[Ziman's formula (on r2SCAN's electron-phonon coupling, with PBEsol's spin-orbit correction)] α-WSi₂, spin-orbit: if heavy: d ln ρe-ph/dT at room temperature (r2SCAN, SOC-corrected where applicable) = 0.415 % per K